| crystal | symmetry | theory | result |
|---|---|---|---|
| CuAl3P2S2 | P-4m2 | HSE06 | volume 19.6 Å³/atom |
| LuCu4Ga | Cmmm | PBEsol | energy of formation -0.29 eV/atom |